DFT results

Zn2BeO3 (Imm2) | r²SCAN | largest shear thickness coupling k2: 7.8 % | largest clamped film e31f: 0.82 C/m² | largest harvesting figure: 9.0 GPa